Simulation summary

Task: estimate the HSE06 result for scandium(III) telluride (Sc2Te3) [Immm, #71].
Answer: computed energy gap 0.67 eV

Task: estimate the HSE06 result for Sr2Bi2Te5 [P-3m1, #164].
Answer: computed energy gap 1.09 eV

Q: What does HSE06 give for silicon monoselenide (SiSe) [Pnma, #62]?
A: The computed energy gap is 0.92 eV.

Task: estimate the HSEsol result for Sr3Al2As4 [Pnma, #62].
Answer: computed energy gap 1.90 eV

Q: What does r2SCAN give for LaCu6Si2 [P4/mmm]?
A: The computed energy gap is 0.00 eV.

Q: What does r2SCAN+rVV10 give for Mg2GaSbN4 [Pc, #7]?
A: The computed energy gap is 2.13 eV.

Q: What does HSE06 give for calcium dihydrogen phosphate (CaH4P2O8) [P-1, #2]?
A: The computed energy gap is 7.83 eV.

Task: estimate the r2SCAN result for Ti4TaN5 [I4/m, #87].
Answer: computed energy gap 0.00 eV